First-principles data

## tetragonal LiFeS2 (I-42d, tetragonal)
PBE results
largest atomic moment: 2.99 μB
magnetisation: 0.00 T
lead of parallel spins over the best other order: -493 meV per magnetic atom

## rhombohedral BaSi(BO3)2 (R-3, rhombohedral)
r²SCAN results
electronic permittivity by r2SCAN: 2.99

## orthorhombic Zr2Ta3Os3Ir2 (Immm, orthorhombic)
PBE results
magnetic moment: 0.00 μB per atom

## ZrTiSb (I4/mmm)
r²SCAN results
volume: 20.6 Å³ per atom

## rhombohedral Ca7Gd2O10 (R-3m, rhombohedral)
r²SCAN results
largest atomic moment: 6.79 μB
magnetisation: 0.00 T
lead of parallel spins over the best other order: -4 meV per magnetic atom

## orthorhombic CuFeCl4 (Cmcm, orthorhombic)
r2SCAN+rVV10 results
formation energy: -0.98 eV per atom

## orthorhombic RbCuO2 (Cmcm, orthorhombic)
r²SCAN results
density: 3.87 g/cm³
energy above competing phases: -79 meV/atom
cohesive energy: 3.72 eV/atom

## iron metagermanate clinopyroxene (C2/c, monoclinic)
r²SCAN results
magnetic moment: 0.00 μB per atom